Computed values

We ran HSE06 on Si<sub>Zr</sub> in m-ZrO<sub>2</sub> (charge +1, spin 1/2, about C1 symmetry, nucleus: Zr with 7 O at 2.08 to 2.19 Å, 2.08 Å from the atom with the most spin) (remark: the isotropic part lacks core polarization) and found that its axial ⁹¹Zr hyperfine coupling b (A∥ = a + 2b) is 0.46 MHz.